Relaxed structures from a DFT study of interstitial Co inside the layer in free-standing monolayer 1T-HfS2

They can include metastable forms and reference structures, such as a clean host or a free molecule. Learned potentials proposed many of the starting structures, and made any amorphous part.

A slab (CoHf36S72, charge +2, net moment 1 μB), relaxed in HSE06:
109
Lattice="21.8967 0 0 -10.9484 18.9631 0 0 0 19" pbc="T T F"
Co 9.128 17.916 7.707
S 7.253 16.83 8.349
S 1.817 1.053 8.397
S 5.473 1.054 8.403
S 9.124 1.056 8.407
S 12.775 1.055 8.403
S 16.432 1.055 8.398
S 20.073 1.115 8.35
S -0.014 4.214 8.42
S 3.648 4.216 8.405
S 7.299 4.215 8.408
S 10.949 4.216 8.409
S 14.601 4.217 8.408
S 18.262 4.215 8.421
S -1.825 7.376 8.409
S 1.829 7.376 8.405
S 5.476 7.375 8.41
S 9.125 7.375 8.411
S 12.773 7.376 8.414
S 16.418 7.377 8.409
S -3.652 10.534 8.408
S 0.002 10.534 8.406
S 3.652 10.531 8.403
S 7.3 10.537 8.406
S 10.951 10.537 8.409
S 14.597 10.531 8.409
S -5.475 13.696 8.407
S -1.825 13.698 8.404
S 1.826 13.696 8.403
S 5.471 13.709 8.416
S 9.126 13.705 8.398
S 12.778 13.708 8.421
S -7.309 16.845 8.417
S 3.661 16.847 8.414
S 10.999 16.829 8.352
S -3.647 16.86 8.402
S -0.003 16.861 8.4
Hf 0.021 0.012 9.845
Hf 3.664 0.002 9.833
Hf 7.304 0.006 9.843
Hf 10.944 0.006 9.842
Hf 14.584 0.003 9.832
Hf 18.227 0.012 9.843
Hf 1.835 3.173 9.837
Hf 5.479 3.163 9.84
Hf 9.124 3.164 9.844
Hf 12.769 3.164 9.841
Hf 16.413 3.173 9.84
Hf 0.015 6.341 9.832
Hf 3.657 6.323 9.847
Hf 7.302 6.32 9.845
Hf 10.946 6.32 9.847
Hf 18.233 6.342 9.835
Hf -5.473 9.483 9.849
Hf -1.825 9.487 9.838
Hf 1.824 9.483 9.844
Hf 5.478 9.474 9.847
Hf 9.124 9.477 9.843
Hf -3.645 12.64 9.837
Hf -0.003 12.64 9.834
Hf 3.641 12.62 9.827
Hf 7.293 12.628 9.837
Hf 10.955 12.627 9.841
Hf 14.607 12.621 9.833
Hf -5.451 15.806 9.829
Hf -1.825 15.802 9.84
Hf 1.801 15.806 9.824
Hf 9.124 15.777 9.841
Hf -1.825 3.228 9.9
Hf 14.591 6.323 9.851
Hf 12.771 9.474 9.851
Hf -9.068 15.769 9.9
Hf 5.417 15.768 9.895
S 9.124 17.91 11.241
S -0.001 2.092 11.27
S 3.643 2.102 11.268
S 7.296 2.106 11.275
S 10.951 2.105 11.275
S 14.603 2.1 11.269
S 18.249 2.091 11.271
S -1.824 5.28 11.293
S 1.822 5.265 11.273
S 5.473 5.263 11.277
S 9.123 5.265 11.279
S 12.773 5.262 11.279
S 16.426 5.265 11.276
S -3.647 8.428 11.279
S 0 8.428 11.276
S 3.649 8.428 11.277
S 7.3 8.428 11.278
S 10.946 8.428 11.28
S 14.598 8.428 11.281
S -5.473 11.591 11.277
S -1.823 11.59 11.273
S 1.825 11.59 11.273
S 5.473 11.592 11.271
S 9.122 11.594 11.27
S 12.773 11.592 11.276
S -7.288 14.743 11.291
S -3.65 14.749 11.273
S 0.002 14.749 11.27
S 3.638 14.743 11.286
S 7.31 14.757 11.267
S 10.936 14.757 11.271
S -9.136 17.915 11.269
S -5.478 17.908 11.27
S -1.825 17.908 11.273
S 1.828 17.907 11.267
S 5.487 17.914 11.266

A slab (CoHf36S72, charge -1), relaxed in r2SCAN+rVV10:
109
Lattice="21.7999 0 0 -10.8999 18.8793 0 0 0 19" pbc="T T F"
S 1.88 1.087 8.016
S 16.285 1.087 8.017
S 19.982 1.135 8.006
S 9.082 13.563 8.017
S 7.191 16.74 8.006
S 10.974 16.74 8.006
S 5.475 1.06 8.068
S 9.083 1.052 8.072
S 12.69 1.06 8.069
S 0.017 4.225 8.065
S 3.655 4.214 8.068
S 7.272 4.2 8.076
S 10.893 4.2 8.076
S 14.51 4.214 8.069
S 18.147 4.225 8.065
S 5.451 7.342 8.072
S 9.082 7.336 8.076
S 12.714 7.342 8.072
S -1.818 7.355 8.089
S 1.814 7.355 8.091
S 16.35 7.355 8.091
S -3.629 10.493 8.108
S -0.006 10.493 8.108
S 3.622 10.486 8.091
S 7.261 10.462 8.068
S 10.903 10.462 8.068
S 14.543 10.486 8.092
S -5.441 13.631 8.091
S -1.817 13.631 8.108
S 1.806 13.631 8.09
S 5.434 13.607 8.065
S 12.731 13.607 8.066
S -7.234 16.784 8.066
S -3.625 16.776 8.092
S -0.01 16.776 8.092
S 3.599 16.785 8.066
Co 9.082 17.831 8.243
Hf 3.674 0.002 9.499
Hf 14.491 0.004 9.499
Hf 0.139 0.083 9.496
Hf 18.026 0.082 9.496
Hf 9.082 3.148 9.519
Hf 19.982 3.128 9.464
Hf 1.839 3.182 9.497
Hf 5.46 3.154 9.518
Hf 12.705 3.154 9.518
Hf 16.327 3.182 9.499
Hf -3.626 6.291 9.529
Hf -0.009 6.29 9.529
Hf 3.631 6.306 9.515
Hf 7.265 6.294 9.518
Hf 10.899 6.294 9.519
Hf 14.534 6.305 9.516
Hf -5.446 9.443 9.537
Hf 1.811 9.444 9.537
Hf 5.438 9.436 9.515
Hf 9.082 9.428 9.518
Hf 12.726 9.435 9.514
Hf 7.248 12.55 9.498
Hf -7.265 12.596 9.531
Hf 3.632 12.597 9.53
Hf 10.92 12.55 9.499
Hf 9.082 15.572 9.496
Hf -5.458 15.728 9.532
Hf -1.818 15.729 9.538
Hf 1.823 15.729 9.531
Hf 5.466 15.744 9.466
Hf 12.697 15.744 9.466
Hf -3.624 18.874 9.515
Hf -0.01 18.874 9.516
Hf -1.817 9.439 9.551
Hf -3.634 12.587 9.551
Hf 0.001 12.588 9.552
S 9.082 17.832 10.709
S 0.018 2.133 10.934
S 3.642 2.105 10.938
S 14.522 2.105 10.939
S 18.147 2.133 10.934
S -1.817 5.229 10.949
S 9.082 11.527 10.938
S 3.646 14.693 10.95
S 7.246 14.652 10.935
S 10.918 14.652 10.935
S -9.046 17.832 10.935
S 5.411 17.832 10.935
S 7.27 2.1 10.955
S 10.895 2.1 10.956
S 1.826 5.249 10.964
S 5.452 5.248 10.955
S 9.082 5.246 10.961
S 12.713 5.248 10.955
S 16.339 5.249 10.965
S -3.638 8.388 10.977
S 0.003 8.388 10.977
S 3.637 8.39 10.966
S 7.265 8.388 10.955
S 10.9 8.388 10.955
S 14.528 8.39 10.966
S -5.456 11.537 10.978
S -1.818 11.538 10.994
S 1.821 11.537 10.977
S 5.451 11.528 10.964
S 12.713 11.528 10.965
S -7.281 14.693 10.95
S -3.635 14.69 10.978
S 0.001 14.69 10.978
S -5.443 17.84 10.965
S -1.818 17.837 10.967
S 1.808 17.839 10.965

A slab (CoHf36S72, charge -2, net moment 1 μB), relaxed in r2SCAN+rVV10:
109
Lattice="21.7999 0 0 -10.8999 18.8793 0 0 0 19" pbc="T T F"
S 1.882 1.086 8.023
S 16.286 1.086 8.02
S 19.985 1.133 8.009
S 9.084 13.561 8.023
S 7.194 16.739 8.009
S 10.976 16.738 8.01
S 5.477 1.058 8.068
S 9.085 1.051 8.074
S 12.691 1.059 8.068
S 0.021 4.222 8.068
S 3.658 4.212 8.063
S 7.275 4.199 8.076
S 10.894 4.199 8.067
S 14.512 4.213 8.068
S 18.148 4.222 8.063
S 5.454 7.34 8.074
S 9.084 7.333 8.075
S 12.716 7.34 8.074
S -1.815 7.352 8.088
S 1.817 7.352 8.09
S 16.352 7.352 8.087
S -3.628 10.492 8.104
S -0.003 10.49 8.1
S 3.625 10.484 8.091
S 7.264 10.459 8.063
S 10.906 10.461 8.069
S 14.543 10.483 8.084
S -5.44 13.63 8.089
S -1.816 13.629 8.103
S 1.809 13.629 8.088
S 5.437 13.604 8.068
S 12.733 13.605 8.067
S -7.232 16.784 8.067
S -3.624 16.776 8.084
S -0.008 16.775 8.088
S 3.601 16.785 8.064
Co 9.086 17.829 8.258
Hf 3.68 0.002 9.505
Hf 14.489 0.007 9.502
Hf 0.143 0.082 9.504
Hf 18.027 0.08 9.5
Hf 9.084 3.149 9.522
Hf 19.984 3.129 9.468
Hf 1.848 3.181 9.505
Hf 5.465 3.153 9.521
Hf 12.701 3.157 9.519
Hf 16.324 3.182 9.502
Hf -3.627 6.293 9.529
Hf -0.006 6.289 9.53
Hf 3.636 6.302 9.519
Hf 7.269 6.292 9.522
Hf 10.899 6.292 9.521
Hf 14.532 6.305 9.516
Hf -5.449 9.444 9.535
Hf -1.818 9.439 9.547
Hf 1.814 9.441 9.536
Hf 5.443 9.432 9.518
Hf 9.086 9.423 9.521
Hf 12.724 9.433 9.517
Hf 7.251 12.541 9.505
Hf 10.92 12.546 9.504
Hf -7.265 12.594 9.531
Hf -3.635 12.587 9.547
Hf -0.001 12.588 9.547
Hf 3.632 12.593 9.529
Hf 9.084 15.568 9.505
Hf -5.456 15.727 9.532
Hf -1.82 15.73 9.535
Hf 1.819 15.728 9.528
Hf 5.465 15.741 9.468
Hf 12.703 15.741 9.472
Hf -3.623 18.877 9.518
Hf -0.011 18.876 9.516
S 9.082 17.832 10.716
S 0.019 2.135 10.943
S 3.644 2.104 10.945
S 14.521 2.105 10.948
S 18.148 2.131 10.938
S 9.083 11.525 10.945
S 7.244 14.65 10.942
S 10.92 14.651 10.943
S -9.044 17.83 10.943
S 5.411 17.83 10.938
S 7.27 2.1 10.969
S 10.895 2.098 10.96
S -1.819 5.23 10.952
S 5.453 5.248 10.962
S 9.081 5.246 10.964
S 12.714 5.249 10.961
S 16.338 5.249 10.966
S 1.825 5.25 10.968
S -3.637 8.389 10.982
S 0.002 8.388 10.977
S 3.636 8.389 10.975
S 7.264 8.386 10.961
S 10.9 8.387 10.969
S 14.529 8.389 10.969
S -5.454 11.536 10.98
S -1.818 11.538 10.991
S 1.82 11.537 10.977
S 5.449 11.527 10.968
S 12.713 11.527 10.968
S -7.278 14.69 10.961
S -3.635 14.688 10.979
S 0 14.688 10.982
S 3.645 14.693 10.951
S -5.443 17.838 10.968
S -1.817 17.835 10.97
S 1.806 17.838 10.966

A slab (CoHf36S72, charge +1, net moment 2 μB), relaxed in HSE06:
109
Lattice="21.8967 0 0 -10.9484 18.9631 0 0 0 19" pbc="T T F"
Co 9.125 17.911 7.716
S 20.073 1.114 8.345
S 7.248 16.825 8.343
S 11.003 16.825 8.343
S 1.822 1.05 8.392
S 5.476 1.052 8.404
S 9.125 1.053 8.408
S 12.774 1.052 8.404
S 16.428 1.05 8.392
S -0.01 4.214 8.414
S 3.65 4.215 8.404
S 7.3 4.214 8.407
S 10.95 4.214 8.407
S 14.6 4.215 8.404
S 18.261 4.214 8.414
S -1.823 7.376 8.406
S 1.831 7.377 8.404
S 5.476 7.375 8.408
S 9.125 7.375 8.406
S 12.774 7.375 8.408
S 16.419 7.377 8.404
S -3.65 10.534 8.406
S 0.004 10.534 8.406
S 3.652 10.53 8.403
S 7.299 10.535 8.403
S 10.951 10.535 8.403
S 14.598 10.53 8.403
S -5.472 13.695 8.405
S -1.823 13.698 8.406
S 1.825 13.695 8.405
S 5.469 13.705 8.412
S 9.125 13.699 8.389
S 12.781 13.705 8.412
S -7.303 16.845 8.413
S 3.656 16.845 8.413
S -3.644 16.858 8.404
S -0.003 16.858 8.404
Hf 0.022 0.012 9.833
Hf 3.666 0.002 9.832
Hf 7.306 0.005 9.845
Hf 10.945 0.005 9.845
Hf 14.584 0.002 9.832
Hf 18.228 0.012 9.833
Hf 1.836 3.172 9.833
Hf 5.479 3.162 9.839
Hf 9.125 3.163 9.841
Hf 12.771 3.162 9.839
Hf 16.415 3.172 9.832
Hf -3.662 6.34 9.828
Hf 0.016 6.34 9.828
Hf 3.658 6.322 9.845
Hf 7.303 6.319 9.841
Hf 10.947 6.319 9.84
Hf 14.592 6.322 9.845
Hf -5.471 9.482 9.844
Hf -1.823 9.486 9.835
Hf 1.825 9.482 9.844
Hf 5.478 9.474 9.844
Hf 9.125 9.477 9.838
Hf 12.772 9.474 9.844
Hf -7.288 12.62 9.827
Hf -3.644 12.639 9.835
Hf -0.003 12.639 9.835
Hf 3.641 12.62 9.827
Hf 7.295 12.628 9.831
Hf 10.955 12.628 9.831
Hf -5.449 15.805 9.828
Hf -1.823 15.8 9.844
Hf 1.802 15.805 9.828
Hf 9.125 15.778 9.829
Hf -1.823 3.226 9.89
Hf -9.066 15.769 9.887
Hf 5.419 15.769 9.887
S 9.125 17.908 11.229
S 0 2.092 11.261
S 3.645 2.102 11.265
S 7.298 2.108 11.274
S 10.952 2.107 11.274
S 14.605 2.102 11.264
S 18.25 2.092 11.261
S -1.823 5.278 11.284
S 1.823 5.265 11.268
S 5.476 5.265 11.274
S 9.125 5.267 11.274
S 12.774 5.265 11.273
S 16.427 5.265 11.268
S -3.647 8.427 11.273
S 0 8.427 11.273
S 3.651 8.429 11.275
S 7.303 8.429 11.273
S 10.947 8.429 11.273
S 14.599 8.429 11.274
S -5.473 11.59 11.273
S -1.823 11.589 11.271
S 1.827 11.59 11.273
S 5.476 11.592 11.268
S 9.125 11.596 11.264
S 12.774 11.592 11.268
S -7.289 14.743 11.284
S -3.65 14.748 11.273
S 0.003 14.748 11.273
S 3.642 14.743 11.284
S 7.312 14.758 11.259
S 10.938 14.758 11.259
S -9.136 17.913 11.26
S -5.476 17.907 11.269
S -1.823 17.908 11.275
S 1.83 17.907 11.268
S 5.489 17.913 11.26

A slab (CoHf36S72, charge +1, net moment 2 μB), relaxed in HSE06:
109
Lattice="21.8967 0 0 -10.9484 18.9631 0 0 0 19" pbc="T T F"
Co 9.119 17.908 7.713
S 20.07 1.114 8.336
S 7.243 16.825 8.342
S 10.999 16.826 8.337
S 16.425 1.049 8.384
S 1.82 1.052 8.384
S 5.475 1.054 8.398
S 9.123 1.053 8.403
S 12.771 1.05 8.397
S -0.012 4.216 8.405
S 3.649 4.217 8.398
S 7.297 4.214 8.4
S 10.946 4.213 8.396
S 14.597 4.213 8.389
S 18.26 4.214 8.4
S -1.823 7.378 8.395
S 1.83 7.379 8.4
S 5.472 7.377 8.404
S 9.12 7.376 8.396
S 12.77 7.375 8.391
S 16.419 7.378 8.386
S -3.649 10.536 8.394
S 0.004 10.537 8.402
S 3.649 10.533 8.404
S 7.294 10.537 8.398
S 10.946 10.537 8.39
S 14.597 10.532 8.387
S -5.472 13.698 8.395
S -1.822 13.7 8.402
S 1.824 13.696 8.408
S 5.464 13.707 8.415
S 9.119 13.702 8.385
S 12.778 13.708 8.401
S -7.304 16.847 8.405
S 3.654 16.843 8.414
S -3.644 16.86 8.4
S -0.003 16.858 8.403
Hf 0.021 0.013 9.826
Hf 3.664 0.003 9.824
Hf 7.303 0.006 9.839
Hf 10.942 0.006 9.841
Hf 14.582 0.003 9.827
Hf 18.225 0.013 9.829
Hf 1.834 3.173 9.824
Hf 5.478 3.164 9.834
Hf 9.123 3.164 9.833
Hf 12.768 3.164 9.829
Hf 16.412 3.173 9.818
Hf 0.013 6.34 9.821
Hf 3.656 6.324 9.84
Hf 7.3 6.32 9.834
Hf 10.945 6.32 9.827
Hf 14.59 6.323 9.825
Hf 18.232 6.341 9.813
Hf -5.474 9.483 9.827
Hf -1.826 9.487 9.826
Hf 1.822 9.483 9.843
Hf 5.475 9.475 9.842
Hf 9.123 9.477 9.83
Hf 12.77 9.475 9.826
Hf -3.646 12.641 9.826
Hf -0.005 12.64 9.835
Hf 3.639 12.621 9.831
Hf 7.293 12.628 9.829
Hf 10.953 12.628 9.82
Hf 14.606 12.621 9.814
Hf -5.452 15.806 9.821
Hf -1.826 15.802 9.843
Hf 1.8 15.806 9.831
Hf 9.122 15.778 9.829
Hf -1.826 3.225 9.876
Hf -9.069 15.771 9.877
Hf 5.417 15.771 9.89
S 9.124 17.911 11.223
S -0.004 2.094 11.252
S 3.641 2.104 11.257
S 7.297 2.109 11.268
S 10.951 2.111 11.266
S 14.604 2.107 11.254
S 18.247 2.096 11.251
S -1.828 5.279 11.272
S 1.819 5.265 11.262
S 5.474 5.266 11.268
S 9.125 5.27 11.264
S 12.774 5.268 11.259
S 16.424 5.268 11.252
S -3.652 8.427 11.259
S -0.005 8.426 11.267
S 3.649 8.428 11.272
S 7.303 8.43 11.267
S 10.949 8.43 11.259
S 14.597 8.428 11.256
S -5.477 11.589 11.259
S -1.829 11.587 11.265
S 1.823 11.59 11.274
S 5.476 11.592 11.268
S 9.126 11.596 11.256
S 12.773 11.591 11.253
S -7.292 14.743 11.273
S -3.654 14.747 11.267
S -0.001 14.749 11.274
S 3.64 14.745 11.287
S 7.312 14.759 11.259
S 10.938 14.757 11.252
S -9.138 17.915 11.252
S -5.48 17.908 11.262
S -1.826 17.911 11.272
S 1.828 17.911 11.267
S 5.488 17.919 11.258

A slab (CoHf36S72, net moment 3 μB), relaxed in HSE06:
109
Lattice="21.8967 0 0 -10.9484 18.9631 0 0 0 19" pbc="T T F"
Co 9.123 17.91 7.738
S 20.073 1.122 8.312
S 7.24 16.821 8.312
S 11.007 16.823 8.314
S 1.816 1.049 8.355
S 16.431 1.049 8.354
S 5.473 1.053 8.375
S 9.123 1.052 8.374
S 12.773 1.053 8.374
S -0.01 4.215 8.386
S 3.648 4.214 8.375
S 7.297 4.214 8.374
S 10.949 4.214 8.374
S 14.599 4.214 8.374
S 18.257 4.214 8.385
S -1.825 7.376 8.374
S 1.827 7.378 8.377
S 5.472 7.376 8.374
S 9.123 7.376 8.374
S 12.775 7.376 8.374
S 16.42 7.378 8.377
S -3.651 10.535 8.384
S 0.001 10.535 8.384
S 3.648 10.532 8.377
S 7.298 10.536 8.375
S 10.949 10.537 8.375
S 14.598 10.532 8.377
S -5.474 13.696 8.375
S -1.825 13.697 8.384
S 1.823 13.695 8.374
S 5.468 13.704 8.385
S 9.123 13.705 8.355
S 12.777 13.705 8.387
S -7.304 16.848 8.387
S 3.654 16.848 8.385
S -3.647 16.857 8.377
S -0.004 16.857 8.377
Hf 0.012 0.008 9.813
Hf 3.655 0.001 9.805
Hf 7.299 0.002 9.815
Hf 10.948 0.002 9.814
Hf 14.592 0.001 9.804
Hf 18.235 0.007 9.81
Hf 1.828 3.165 9.805
Hf 5.475 3.161 9.808
Hf 9.123 3.161 9.808
Hf 12.772 3.161 9.808
Hf 16.419 3.165 9.804
Hf 0.01 6.334 9.805
Hf 3.651 6.321 9.815
Hf 7.299 6.321 9.808
Hf 10.948 6.321 9.808
Hf 14.596 6.321 9.814
Hf 18.236 6.334 9.805
Hf -5.474 9.482 9.821
Hf -1.825 9.483 9.815
Hf 1.823 9.482 9.821
Hf 5.475 9.48 9.814
Hf 9.123 9.481 9.808
Hf 12.772 9.48 9.814
Hf -3.649 12.642 9.816
Hf -0.002 12.642 9.815
Hf 3.643 12.627 9.805
Hf 7.297 12.637 9.805
Hf 10.95 12.637 9.806
Hf 14.603 12.627 9.806
Hf -5.458 15.806 9.806
Hf -1.826 15.802 9.821
Hf 1.807 15.806 9.805
Hf 9.124 15.788 9.813
Hf -1.825 3.214 9.856
Hf -9.078 15.777 9.858
Hf 5.427 15.776 9.855
S -0.003 2.096 11.238
S 3.644 2.105 11.237
S 7.297 2.109 11.243
S 10.95 2.109 11.243
S 14.603 2.104 11.236
S 18.25 2.096 11.237
S 1.823 5.264 11.249
S 5.474 5.266 11.243
S 9.123 5.268 11.244
S 12.773 5.266 11.243
S 16.424 5.264 11.249
S -3.65 8.427 11.25
S -0.001 8.427 11.25
S 3.65 8.428 11.247
S 7.301 8.429 11.243
S 10.946 8.429 11.243
S 14.597 8.428 11.246
S 5.476 11.592 11.249
S 9.123 11.595 11.237
S 12.77 11.592 11.249
S 7.306 14.758 11.237
S 10.94 14.757 11.239
S -9.135 17.914 11.239
S -5.479 17.91 11.25
S -1.825 17.911 11.247
S 1.829 17.91 11.249
S 5.486 17.914 11.237
S 9.124 17.91 11.235
S -1.825 5.275 11.261
S -5.476 11.59 11.25
S -1.825 11.589 11.255
S 1.825 11.59 11.25
S -7.293 14.746 11.262
S -3.651 14.75 11.25
S 0.001 14.75 11.25
S 3.643 14.746 11.26

A slab (CoHf36S72, charge -1), relaxed in HSE06:
109
Lattice="21.8967 0 0 -10.9484 18.9631 0 0 0 19" pbc="T T F"
S 1.891 1.094 8.011
S 16.354 1.093 8.014
S 20.07 1.15 7.999
S 9.122 13.619 8.012
S 7.214 16.809 8
S 11.029 16.81 7.998
S 5.5 1.065 8.074
S 9.122 1.056 8.081
S 12.744 1.064 8.076
S 0.013 4.245 8.073
S 3.67 4.234 8.074
S 7.304 4.219 8.084
S 10.94 4.219 8.084
S 14.574 4.233 8.076
S 18.23 4.245 8.074
S -1.827 7.388 8.101
S 1.821 7.388 8.102
S 5.474 7.375 8.08
S 9.122 7.368 8.084
S 12.77 7.375 8.081
S 16.423 7.388 8.102
S -3.646 10.539 8.122
S -0.007 10.54 8.122
S 3.636 10.532 8.102
S 7.292 10.508 8.074
S 10.952 10.507 8.074
S 14.608 10.532 8.102
S -5.465 13.69 8.101
S -1.826 13.69 8.122
S 1.812 13.691 8.102
S 5.454 13.669 8.074
S 12.789 13.669 8.073
S -3.641 16.849 8.102
S -0.011 16.85 8.103
S -7.267 16.855 8.073
S 3.614 16.855 8.075
Co 9.121 17.91 8.111
Hf 3.686 0.002 9.497
Hf 14.558 0.003 9.499
Hf 0.124 0.074 9.465
Hf 18.12 0.074 9.469
Hf 20.07 3.139 9.476
Hf 1.844 3.193 9.497
Hf 5.482 3.167 9.52
Hf 9.122 3.162 9.523
Hf 12.761 3.168 9.521
Hf 16.4 3.193 9.499
Hf -3.644 6.318 9.536
Hf -0.009 6.318 9.536
Hf 3.647 6.332 9.521
Hf 7.297 6.322 9.523
Hf 10.946 6.322 9.523
Hf 14.597 6.332 9.522
Hf -5.472 9.485 9.546
Hf 1.819 9.485 9.546
Hf 5.463 9.478 9.521
Hf 9.122 9.471 9.52
Hf 12.781 9.478 9.521
Hf 7.281 12.609 9.498
Hf 10.965 12.609 9.497
Hf -7.299 12.651 9.535
Hf 3.648 12.652 9.536
Hf 9.122 15.658 9.467
Hf -5.483 15.799 9.536
Hf -1.826 15.799 9.547
Hf 1.83 15.799 9.537
Hf 5.492 15.815 9.477
Hf 12.751 15.816 9.475
Hf -3.642 18.959 9.521
Hf -0.01 18.959 9.522
Hf -1.826 9.481 9.562
Hf -3.651 12.643 9.561
Hf 0 12.644 9.562
S 9.123 17.911 10.696
S 0.019 2.129 10.923
S 3.655 2.113 10.934
S 14.588 2.113 10.936
S 18.226 2.129 10.925
S 9.122 11.581 10.934
S 7.29 14.722 10.924
S 10.955 14.722 10.924
S -9.097 17.918 10.923
S 5.445 17.917 10.925
S 7.3 2.11 10.956
S 10.943 2.11 10.957
S -1.826 5.248 10.951
S 1.834 5.268 10.965
S 5.476 5.27 10.956
S 9.122 5.269 10.962
S 12.768 5.271 10.957
S 16.411 5.268 10.966
S -3.655 8.424 10.983
S 0.003 8.424 10.983
S 3.654 8.426 10.969
S 7.298 8.426 10.956
S 10.946 8.426 10.956
S 14.59 8.426 10.969
S -5.483 11.589 10.982
S -1.827 11.59 11.002
S 1.83 11.588 10.983
S 5.479 11.581 10.965
S 12.765 11.581 10.965
S -7.319 14.761 10.95
S -3.654 14.757 10.983
S 0.001 14.757 10.983
S 3.666 14.76 10.952
S -5.472 17.921 10.965
S -1.827 17.917 10.97
S 1.818 17.92 10.967

A slab (CoHf36S72, charge +2, net moment 3 μB), relaxed in rev-vdW-DF2:
109
Lattice="21.7761 0 0 -10.888 18.8586 0 0 0 19" pbc="T T F"
Co 9.036 17.789 7.771
S 19.988 1.061 8.249
S -1.81 7.321 8.201
S 1.833 7.325 8.222
S 12.694 7.329 8.244
S 16.317 7.321 8.204
S -3.634 10.474 8.183
S 0.014 10.475 8.194
S 3.647 10.472 8.227
S 14.499 10.47 8.204
S -5.453 13.631 8.2
S -1.809 13.633 8.194
S 1.83 13.629 8.219
S 7.215 16.739 8.237
S -3.628 16.784 8.221
S 0.005 16.781 8.226
S 10.911 16.783 8.248
S 1.764 1.018 8.32
S 12.716 1.047 8.259
S 16.376 1.027 8.295
S 5.435 1.054 8.261
S 9.076 1.056 8.257
S -0.013 4.162 8.269
S 3.63 4.181 8.262
S 7.256 4.19 8.269
S 10.889 4.188 8.262
S 14.521 4.177 8.252
S 18.164 4.155 8.257
S 5.452 7.332 8.258
S 9.071 7.336 8.262
S 7.264 10.489 8.26
S 10.878 10.488 8.252
S 5.457 13.658 8.283
S 9.077 13.668 8.294
S 12.68 13.652 8.256
S -7.29 16.768 8.268
S 3.669 16.755 8.282
Hf -3.649 6.318 9.638
Hf -5.441 9.432 9.643
Hf -1.814 9.437 9.627
Hf -7.241 12.541 9.637
Hf -3.621 12.569 9.625
Hf -0.006 12.569 9.639
Hf 3.668 0.013 9.712
Hf 7.274 0.008 9.706
Hf 10.883 0.009 9.707
Hf 14.495 0.006 9.714
Hf 9.077 3.149 9.717
Hf 12.696 3.149 9.714
Hf 1.845 3.169 9.712
Hf 5.459 3.152 9.727
Hf 16.307 3.162 9.715
Hf 0.02 6.316 9.652
Hf 3.643 6.295 9.707
Hf 7.266 6.287 9.718
Hf 10.886 6.285 9.709
Hf 14.506 6.29 9.692
Hf 1.812 9.432 9.665
Hf 5.449 9.42 9.708
Hf 9.075 9.42 9.713
Hf 12.701 9.417 9.691
Hf 3.615 12.539 9.664
Hf 7.252 12.549 9.715
Hf 10.893 12.541 9.716
Hf -5.409 15.718 9.651
Hf -1.814 15.712 9.663
Hf 1.778 15.72 9.663
Hf 18.12 0.036 9.826
Hf -1.822 3.243 9.775
Hf -8.993 15.66 9.771
Hf 5.355 15.664 9.824
Hf 9.089 15.672 9.823
Hf 0.054 0.032 9.901
S -1.82 5.283 11.148
S 1.801 5.254 11.144
S 16.347 5.258 11.13
S -3.625 8.389 11.092
S -0.012 8.389 11.104
S 3.615 8.391 11.139
S 14.535 8.392 11.12
S -5.435 11.525 11.091
S -1.819 11.523 11.083
S 1.801 11.525 11.112
S 5.431 11.53 11.148
S 12.728 11.528 11.13
S -7.224 14.641 11.146
S -3.628 14.654 11.103
S -0.007 14.657 11.111
S -5.437 17.791 11.143
S -1.814 17.793 11.138
S 1.812 17.797 11.147
S -0.012 2.131 11.204
S 3.626 2.094 11.169
S 7.261 2.088 11.164
S 10.893 2.091 11.161
S 14.522 2.094 11.163
S 18.151 2.119 11.192
S 5.439 5.244 11.164
S 9.078 5.241 11.164
S 12.712 5.243 11.153
S 7.257 8.388 11.161
S 10.897 8.388 11.152
S 9.074 11.529 11.163
S 3.583 14.641 11.176
S 7.256 14.67 11.194
S 10.91 14.661 11.189
S -9.05 17.783 11.202
S 5.444 17.807 11.194
S 9.064 17.806 11.229
